Simulation summary

MS1 run on OZr2, (010) thin film, ~8 Å thick, outermost Zr replaced by Ti finished: net magnetization = 0.5 μ_B/atom
DFT (PBEsol) run on Cs2K2O4Os in C2/m, (010) surface plane, t_film = 9.6 Å finished: net magnetization = 0.2 μ_B/atom
rVV10 run on Ta2CrS6 in C2/m, sheet, 1 layer finished: net magnetization = 0.3 μ_B/atom
hybrid DFT (HSE06) run on GdPdTl in P-62m, (10-10) surface plane, t_film = 20.0 Å finished: net magnetization = 2.5 μ_B/atom